{"formula": "α-cristobalite SiO2(101) surface with 4.9 single silanol groups/nm²", "case": "reaction In-O-H* + GaMe3 → In-O-GaMe2* + CH4 (next cycle's ligand exchange; following O-H* + InMe3 → O-InMe2* + CH4 and then O-InMe2* + H2O → O-InMe(OH)* + CH4 and then O-InMe(OH)* + H2O → O-In(OH)2* + CH4; the grafted In is bonded to one O and one OH of the surface), A_cell = 1.63 nm²", "xc": "RPBE//r²SCAN+rVV10", "remark": "not checked against measurements; the starting surface has a lower form", "initial-state adsorption energy ΔE_ads (negative if energetically favourable) [eV]": -0.12, "overall reaction energy ΔE (isolated reactants → isolated products) [eV]": -0.65, "overall reaction energy at the most favourable site found (isolated reactants → isolated products) [eV]": -0.73, "pre-desorption reaction energy E_rxn (vs. separated reactants) [eV]": -0.60, "energy of desorption of the volatile reaction product [eV]": -0.06}